First-principles data

Pt2Mg3Sc3 (space group P-62m, hexagonal)
functional: DFT-r2SCAN
worst-axis resistivity scaling figure of merit ρ0 × λ: 18.8 ×10⁻¹⁶ Ω m²